Calculated properties

compound & theory & valence band offset ΔE$_v$ (positive if lower in the substrate) [eV] & conduction band offset ΔE$_c$ (positive if lower in the substrate) [eV] \\
\hline
I4/mmm K$_2$HgO$_2$(001)/F-43m InP(100) & r2SCAN+rVV10 with HSE06 band edges & -0.673 & 1.23 \\
Fddd RuAl$_2$(111)/I4/mmm Sr$_4$P$_2$O(001), lattice match 3 & r2SCAN+rVV10 with HSE06 band edges & 1.65 & 0.335 \\
P2$_1$/c SrBiO$_3$(011)/R-3 CaSnF$_6$(01-12) & r2SCAN+rVV10 with HSE06 band edges & 6.00 & -0.880 \\
Fm-3m SrS(100)/I4/mmm Cs$_2$HgO$_2$(001) & r2SCAN+rVV10 with HSE06 band edges & 1.65 & 1.66 \\
I4/mmm Ca$_4$P$_2$O(101)/I4/m Ba$_2$CaWO$_6$(110) & r2SCAN+rVV10 with HSE06 band edges & 2.95 & 0.744 \\
R-3m NiBr2(0001) on P63/mmc CuScO2(10-10) & r2SCAN+rVV10 with HSE06 band edges & -1.25 & -1.62 \\
I4/mmm Ba$_2$ZrO$_4$(110)/P3$_2$21 SiO$_2$(10-10) & r2SCAN+rVV10 with HSE06 band edges & 1.10 & -2.15 \\
F-43m InSb(110)/I-42d ZnSnP$_2$(110) & r2SCAN+rVV10 with HSE06 band edges & 0.418 & -1.21 \\